| Compound | Symmetry | System | Functional | Remark | Result |
|---|---|---|---|---|---|
| clean GaAs (110) facet | - | reaction AsH3(g) → AsH2* + H* (dissociative adsorption; AsH2 goes to the Ga atom and H to the N atom) at two bonded surface atoms (bare Ga and bare N), 1.35 nm² slab cell | HSE06-D3(BJ)//r²SCAN+rVV10 | r2SCAN+rVV10 missed its lab check on barriers | barrier height referenced to the adsorbed state 0.96 eV; transition-state energy relative to the separated reactants 0.12 eV; activation energy of the reverse reaction 2.12 eV |
| amorphous In-Ga-Zn oxide (In:Ga:Zn = 1:3:6) | - | O atom (neighbours Zn at 1.90 Å (which has 4 O), Zn at 1.92 Å (4 O), Zn at 1.96 Å (4 O), Zn at 2.34 Å (4 O); 2.35 Å from the defect) at an O vacancy (charge 0; the missing O was bonded to 1 Ga and 3 Zn; nearest metals Zn at 1.5 Å, Ga at 1.6 Å, Zn at 2.0 Å, Zn at 2.7 Å and Zn at 3.5 Å), 1 eV broadening, energy scale calibrated to ZnO's measured peak | LAK with a full core hole on r²SCAN geometries | such values missed their lab check; a learned potential made the glass | photon energy at which the O K-edge absorption cross section first reaches 0.25 Mb 531.37 eV; O K-edge XAS centroid (528–548 eV) 538.50 eV; E_peak (O K-edge XAS, peak 1 of 4) 533.2 eV; energy position of oxygen K-edge XANES peak 2 of 4 536.8 eV; O K-edge absorption peak energy (3rd of 4 peaks) 542.8 eV; energy of the 4th of 4 peaks in the oxygen K-edge X-ray absorption spectrum 545.0 eV |
| monoclinic HfO₂ | - | Ba_Hf-Ti_Hf complex, charge -3, spin 1/2, about C1 symmetry, nucleus: Ti with 6 O at 1.83 to 2.24 Å, part of the defect and with the most spin | PBEsol on HSE06 geometries | - | N↑ − N↓ in the atom's Voronoi cell 0.821 electrons |
| the second intermediate in the aqueous cleavage of the In-O bond of In(OH)2(H2O)-OSi(OH)3 (a cluster model of a silicate of In) by H3PO4 | - | 3 further explicit waters, etchant at 1 mol/L, a path on which the metal first binds the new group; at this point: with the bond whole and a new group other than water on the metal | ωB97M-V/SMD//B3LYP-D4 | - | WBI of the In–O bond to the leaving group 0.27; intrinsic atomic orbital (IAO) charge on the In center 1.59 e; q_IAO(leaving O) -0.89 e |
| COOH adsorbed on Ru(10-15) precovered with 1.8 PhEt per nm² | - | 1.69 nm² cell, PhEt: ethylbenzene | RPBE//rev-vdW-DF2 | the same calculation in rev-vdW-DF2 missed its lab check on clean surfaces | formation energy relative to H₂O(g), CH₄(g) and H₂(g) 1.34 eV |
| Si(111) with a full layer of Cl, one on each top Si atom | - | etch step (*Si)2SiCl2 → the surface without it + SiCl2(g) (SiCl2 leaving; once the site has reacted with 1 HCl), lateral cell area of 1.15 nm² | rev-vdW-DF2//r²SCAN+rVV10 | r2SCAN+rVV10 missed its lab check on barriers; includes the strain of a crowded layer | barrier for the reverse step, starting from the adsorbed products 0.36 eV |
| solution-phase equilibrium C₂H₆O₇P₂²⁻ + [Ba(H₂O)₉]²⁺ ⇌ [Ba(C₂H₆O₇P₂)(H₂O)₇]⁰ + 2 H₂O (solvent: water) | - | ligand, in any protonation state: 1-hydroxyethane-1,1-diphosphonate | r²SCAN-D4/SMD//B3LYP-D4 with 12 explicit outer waters | the same calculation in ωB97M-V/SMD missed its lab check; the method's mean absolute error on like measurements is 2.9 log units | decadic logarithm of the complexation constant at 25 °C 2.7 |
| bare (110) surface of InAs | - | etch step CHF3(g) → CHF2 (on 1 As) + F (on 1 In) (CHF3 breaking its C-F bond), periodic slab with a lateral area of 1.57 nm² | transition-state theory on HSE06-D3(BJ)//r²SCAN+rVV10 | not checked against measurements | log base 10 of the number of barrier crossings per second per open site from the gas at 25 °C and 1 Torr -19.6; log base 10 of the number of barrier crossings per second per open site from the gas at 250 °C and 1 Torr -10.4; log base 10 of the number of barrier crossings per second per open site from the gas at 600 °C and 1 Torr -5.3; log10 of the rate constant in s⁻¹ for reaction from the adsorbed state at 25 °C -13.5; log10 of the rate constant in s⁻¹ for reaction from the adsorbed state at 250 °C -2.7; log10 of the rate constant in s⁻¹ for reaction from the adsorbed state at 600 °C 3.1 |
| SiO2 on Si(001) under 1.5% biaxial compression | - | Si atom (bonded to 4 O at 1.61 to 1.62 Å; bonded to the added O; 4.7 Å into the amorphous SiO2 from the interface) at interstitial O (charge -1; spin moment 1 μB; 4.1 Å into the amorphous SiO2 from the interface) in a stack | PBEsol ΔSCF on HSE06 geometries | atoms' shifts narrowly missed their lab check; one small model of the interface; the mean of any spin-split line; includes a wider rearrangement of the stack; atoms move off their sites; a lower structure may be missing; the frozen core made Si's shifts 12% too large in test molecules; not converged with the cell's size | Si 2p core-level shift relative to the same atom in the defect-free structure -0.33 eV |
| gaseous LaCl2(OtBu)⁻ | - | doublet, anion of: (tert-butoxo)dichlorolanthanum | ωB97X-D3(BJ) | - | La–Cl interatomic distance (central atom to ligand) 2.690 Å; La–O distance 2.181 Å; θ(Cl–La–Cl) 115 °; smallest ∠(Cl–La–O) 109 °; largest Cl–La–O bond angle 110 ° |
| α-cristobalite SiO2(101) with 4.9 single silanols per nm² | - | O atom (in C7H9O3Ru; bonded to O and C; one of 2 alike) of the adsorbed product of the step O-Ru(EtCp)* + O3 → O-Ru(EtCpO3)* (earlier: Ru(EtCp)(dmpd) binds at O-H and loses dmpd as Hdmpd; dmpd = 2,4-dimethylpentadienyl), coverage 0.61 per nm² | PBEsol ΔSCF on r²SCAN+rVV10 geometries | its lab check passed, but had no case like this; the product may have lower forms; less sure, as electrons probably drifted into a level that the hole pulls down | O 1s core ionization energy (relative to the vacuum level of the surface with no adsorbate, calibrated using one experimental peak) 539.06 eV; O 1s binding energy shift relative to the substrate peak 1.12 eV |
| single Mg adatom on uncoated GaAs(110) | - | not reacted with the substrate | r²SCAN+rVV10 | this method missed its lab check | adatom adsorption energy vs. free atom, sign chosen so that positive means bound 1.63 eV |
| SiC | P6₃mc, No. 186 | C knock-on, 4H stacking, 192-atom box at 0 K, recoil from one of the crystallographically distinct sites, bound to 4 silicon atoms, knock-on direction tilted about 3° from [0001] and 68° from aiming at a bonded neighbour, with the Si atom 3.1 Å ahead lying 0.2 Å off the recoil line | r²SCAN molecular dynamics | - | max. PKA displacement (E_PKA = 11.9 eV) 1.54 Å; max. PKA displacement (E_PKA = 14.3 eV) 1.66 Å; max. PKA displacement (E_PKA = 17.2 eV) 1.78 Å; max. PKA displacement (E_PKA = 20.6 eV) 1.88 Å; max. PKA displacement (E_PKA = 24.8 eV) 1.96 Å; max. PKA displacement (E_PKA = 29.7 eV) 2.03 Å |
| a C dangling bond (backed by three Si) with As in place of the C near the interface of SiO2 on the polar faces of 4H-SiC | - | 0.9 Å into the 4H-SiC from interface 2, the C face, (000-1), of 4H-SiC against SiO2 | r²SCAN | one site in one model; not checked against measurements | passivation reaction energy (negative if exothermic) exchanging atoms with grey As and graphite (Fermi level at mid-gap of 4H-SiC) -0.34 eV |
| gaseous YCp2(SiH3) | - | name: bis(cyclopentadienyl)(silyl)yttrium | PBE0-D3(BJ)//ωB97X-D3(BJ) | not checked against measurements | IE_v 7.50 eV; first adiabatic ionization energy (cation relaxes to a rearranged structure) 6.86 eV; vertical electron affinity 0.47 eV; EA (adiabatic) 0.65 eV; negative-ion vertical detachment energy 0.69 eV |
| reaction Al(Me-amd)(CH3)2* → Al(Me-amd)(CH3)* + CH3* on Al/Cu-terminated η2-CuAl(001) (axes b < c < a) | - | Me-amd: N,N'-dimethylacetamidinate | r²SCAN+rVV10//rev-vdW-DF2 | the same calculation in rev-vdW-DF2 missed its lab check | activation energy (Ea) relative to the adsorbed reactant state 0.34 eV; Ea,app (from the gas-phase reactant) -1.64 eV |